Computed values

When a two-dimensional (2D) nanosheet of PdZrMoSe<sub>6</sub> in Cm, #8 (2L) is calculated with rVV10, the cleavage energy is 0.51 J/m². When a two-dimensional (2D) nanosheet of ordered Hf<sub>0.2</sub>Zr<sub>0.8</sub>Se<sub>2</sub> in C2/m, #12 (2L) is calculated with rVV10, the cleavage energy is 0.42 J/m². We ran rev-vdW-DF2 on a sheet of W2ReS6 in Cm (2 layers) and found that its cleavage energy is 0.43 J/m². We ran r2SCAN+D3(BJ) on a two-dimensional (2D) nanosheet of SnWMoS<sub>6</sub> in Cm, #8 (1L) and found that its cleavage energy is 0.39 J/m². When a two-dimensional (2D) nanosheet of CrS<sub>2</sub> in R3m, #160 (1L) is calculated with DFT (LDA), the cleavage energy is 0.20 J/m². We ran r2SCAN+D3(BJ)-ATM on a two-dimensional (2D) nanosheet of ordered In<sub>0.625</sub>Ga<sub>0.375</sub>Te<sub>0.5</sub>Se<sub>0.5</sub> in Cm, #8 (2L) and found that its cleavage energy is 0.28 J/m². We ran rVV10 on a two-dimensional (2D) nanosheet of PtNb<sub>2</sub>S<sub>4</sub>Se<sub>2</sub> in C2/m, #12 (1L) and found that its cleavage energy is 0.45 J/m². When a two-dimensional (2D) nanosheet of SbVS<sub>4</sub> in C2/m, #12 (1L) is calculated with rVV10 (remark: doubtful: the cell's symmetry or starting geometry may have kept it from a lower structure), the cleavage energy is 0.39 J/m².